Calculated properties

Crystal & Symmetry & Case & Theory & Remark & Result \\
\hline
acac adsorbed on Mo(110) & - & acac: acetylacetonate & r2SCAN+rVV10//rev-vdW-DF2 & the same calculation in rev-vdW-DF2 missed its lab check & formation energy taking CH$_{4}$(g), H$_{2}$O(g) and H$_{2}$(g) as reference states 2.62 eV \\
TiN(100) (clean surface) & - & reaction [CHO2]* + Ru(tmm)(CO)3 → [CHO2]Ru(tmm)(CO)2* + CO (Ru(tmm)(CO)3 = tricarbonyl(trimethylenemethane)ruthenium) at a full inhibitor layer of HCOOH (bound by HCOOH → CHO2* + ½ H2; 5.6 per nm²), less one molecule per cell,, 1.78 nm² periodic slab, gas held at 10 Pa & transition-state theory on r2SCAN+rVV10 & not checked against measurements; with estimated vibrations & Arrhenius activation energy at 250 °C, relative to the adsorbed state 2.01 eV; log10(A / s⁻¹) for the reaction from the adsorbed state at 250 °C 13.1; log10 of the surface reaction rate constant relative to the adsorbed state, k in s⁻¹, T = 250 °C -6.3; log10 of the reverse rate constant in s⁻¹ at 250 °C 9.2; k$_{B}$ T² d ln k$_{des}$/dT for the gaseous product at 250 °C 0.58 eV; log10(A$_{des}$ / s⁻¹) for the gaseous product at 250 °C 15.8 \\
an O vacancy near the interface of GeO2 on Ge(001) & - & 3.5 Å into the amorphous GeO2 from interface 2, at a site bonded to 2 Ge & TASK & one site in one model; one charge is only metastable; the same calculation in HSE06 missed its lab check & Fermi energy relative to the Ge VBM at which charge states +2 and +1 are equally stable -0.98 eV; Fermi energy relative to the Ge VBM at which charge states +2 and 0 are equally stable -1.26 eV; Fermi energy relative to the Ge VBM at which charge states +1 and 0 are equally stable -1.55 eV; Fermi energy relative to the Ge VBM at which charge states 0 and -1 are equally stable 0.76 eV; Fermi energy relative to the Ge VBM at which charge states -1 and -2 are equally stable 1.30 eV \\
the reaction CH3C(C)CHC(CH)CH3* + O* → CH3C(C)CHC(C)CH3* + OH* on Ru(0001) & - & - & rev-vdW-DF2 & - & C–H distance in the transition state, breaking bond 1.47 Å; H···O distance in the TS geometry (bond making) 1.29 Å; imaginary frequency of the transition state (magnitude, rigid slab) 1583 cm^-1; transition-state net Bader charge of the adsorbate -1.57 e; ΔE$_{ZPE}$‡ for the forward reaction -0.13 eV \\
the reaction Ir(EtCp)(cod)* → Ir(cyclo[CCH2CH2CHCHCH2CH2CH])(EtCp)* + H* on Ir(111) precovered with 3.7 NH per nm² & - & 1.61 nm² cell, cod: 1,5-cyclooctadiene & harmonic transition-state theory on RPBE//rev-vdW-DF2 & the search may have missed a lower arrangement of the layer; any barrier to entering the layer is left out; may be too fast, as any rise to the separated fragments isn't counted & log10 of the reactive sticking probability at 300 °C, assuming no blocking by the layer -19.4 \\
β-Si$_{3}$N$_{4}$ & - & Al$_{\mathrm{Si}}$, charge 0, spin 1/2, about Cs symmetry, nucleus: Si with 4 N at 1.73 to 1.74 Å, 4.25 Å from the atom with the most spin, mean of 2 alike & HSE & the isotropic part lacks core polarization & isotropic ²⁹Si hyperfine parameter A$_{iso}$ 1.43 MHz; A$_{dip}$(²⁹Si) (A∥ = A$_{iso}$ + 2A_dip) -0.16 MHz \\
LaSi2 & I41/amd & La on Si's site & PBEsol + dilute-defect thermodynamics & not checked against measurements & apparent defect formation energy at 300 °C, stoichiometric composition 5.91 eV; effective defect formation energy E$_{f}$,eff from the local Arrhenius slope of concentration at 300 °C, off-stoichiometric with 0.2 at.% excess La 2.82 eV; effective defect formation energy E$_{f}$,eff from the local Arrhenius slope of concentration at 300 °C, off-stoichiometric with 0.2 at.% excess Si 7.06 eV \\
nitrogen-on-oxygen substitutional defect in InGaZnO$_{4}$ (amorphous) & - & oxygen site, original nearest neighbors: Ga 1.89 Å, Zn 2.02 Å, In 2.18 Å & HSE06 (relaxed in HSE06) & a learned potential made the glass; not checked against measurements, and a related check on crystals missed; one site in one model & ΔE for filling V_O with ½N$_{2}$ (q = 0 → -1, E$_{F}$ = E$_{CBM}$, negative if favorable) -0.55 eV; ΔE for filling V_O with ½N$_{2}$ (q = +2 → -1, E$_{F}$ = E$_{CBM}$, negative if favorable) -0.43 eV \\
hydroxylated (101) surface of α-cristobalite SiO$_{2}$, 4.9 OH nm⁻², all single silanols & - & reaction O-SiH2(NEt2)* + H2O + H2O → O-SiH2(OH)* + HNEt2 + H2O (co-reactant's ligand exchange; following O-H* + SiH2(NEt2)2 → O-SiH2(NEt2)* + HNEt2; the grafted Si is bonded to one O of the surface), 1.63 nm² slab cell & r2SCAN+rVV10 & not checked against measurements & coadsorption energy of the two molecules prior to reaction (negative when bound) -1.14 eV; reaction energy ΔE, separated reactants → separated products -0.44 eV; ΔE$_{rxn}$ from the separated reactants to the separated products, at the most favourable site found -0.49 eV; reaction energy excluding product desorption (separated reactants to adsorbed products) -1.21 eV; total desorption energy of the two gaseous products 0.77 eV \\
rutile TiO$_{2}$/ZrO$_{2}$ (110) superlattice & - & 3 and 1 cation planes in turn, stress-free, space group Pm, the ideal rutile cell's axes a ≤ b, single domain at 0 K and fixed strain & GGA-PBEsol & the same calculation in r2SCAN+rVV10 missed its lab check; the rutile cell can't hold a distortion that may lower it; functionals give different space groups; the cell is polar, so this may be a frozen ferroelectric's response; undoped rutile TiO2 comes out much too soft & avg. static dielectric constant κ 103; ε$_{⊥}$(ω = 0) normal to the layers 117; static dielectric constant along a 74.6; static dielectric tensor component ε$_{bb}$ 74.6; total (ionic + electronic) dielectric constant in the c direction 158 \\
Cl atom transfer from adsorbed SiCl$_{3}$F to the Si-terminated Mo$_{5}$Si$_{3}$(110) surface, leaving SiCl$_{2}$F* & - & - & harmonic transition-state theory on RPBE//rev-vdW-DF2 & - & common logarithm of the rate constant of the back reaction in s⁻¹ per site, at 300 °C and unit coverages -1.7; log10 of the reaction probability per incident gas molecule at 300 °C -13.4 \\
amorphous Al2O3 with 7.2 F per nm² & - & Si atom (bonded to 3 H and N; one of 3 alike) of intact adsorbed trisilylamine, coverage 0.90 per nm² & PBEsol ΔSCF on r2SCAN+rVV10 geometries & its lab check passed, but had no case like this; one small patch, and a learned potential made the glass; the surface is metastable, as it has a lower form & silicon 2p3/2 ionisation energy referred to the adsorbate-free surface's vacuum level after calibration against a single measured line 107.78 eV \\
amorphous In-Zn oxide (In:Zn = 1:1) & - & O atom (bonded to 3 In and 1 Zn; 3.91 Å from the defect) at an O vacancy (charge +2; the missing O was bonded to 1 In and 3 Zn; nearest metals Zn at 2.3 Å, Zn at 2.3 Å, Zn at 2.5 Å, In at 2.5 Å and Zn at 3.0 Å) & HSE06 on r2SCAN geometries & such values missed their lab check; a learned potential made the glass & ¹⁷O quadrupolar coupling constant C_Q 1.75 MHz \\
Si(111):H & - & reaction SiH4(g) + H* → SiH3* + H2(g) (exchange with a surface group; the molecule's Si atom gives one of its own H atoms to the leaving group, and takes the surface's) at a surface Si atom, 1.15 nm² slab cell & transition-state theory on RPBE//r2SCAN+rVV10 & not checked against measurements & log₁₀ of the rate of crossing the barrier from the gas, per free site, in s⁻¹, at p = 1 Torr and T = 400 °C -11.8; log₁₀ of the rate of crossing the barrier from the gas, per free site, in s⁻¹, at p = 1 Torr and T = 600 °C -7.6; log₁₀ of the rate of crossing the barrier from the gas, per free site, in s⁻¹, at p = 1 Torr and T = 800 °C -5.0; log₁₀ of the rate of crossing the barrier from the gas, per free site, in s⁻¹, at p = 1 Torr and T = 1000 °C -3.1 \\
monoclinic (P21/c) Hf0.5Zr0.5O2 with Al on 6.25% of the cation sites and compensating vacancies on 1.56% of the O sites & - & clamped to the polar phase's (001) plane at -3% biaxial strain, in its own lowest orientation, one quasi-random Hf15Zr15Al2O63 cell & r2SCAN+rVV10 & - & average effective coordination number of Al 5.3; mean bond length of aluminum atoms 1.911 Å; average effective coordination number of Hf 6.5; mean bond length of hafnium atoms 2.099 Å; average effective coordination number of Zr 6.4; mean bond length of zirconium atoms 2.104 Å \\
the reaction HCOOH* → COOH* + H* on Ni(111) & - & - & harmonic transition-state theory on RPBE//rev-vdW-DF2 & - & log10 k$_{f}$(200 °C) in s⁻¹ 5.8; log10 k$_{f}$(300 °C) in s⁻¹ 7.0; log10 k$_{f}$(400 °C) in s⁻¹ 7.8; common logarithm of the rate constant of the back reaction in s⁻¹ per site, at 300 °C and unit coverages 5.2; log10 of the reaction probability per incident gas molecule at 300 °C -9.2 \\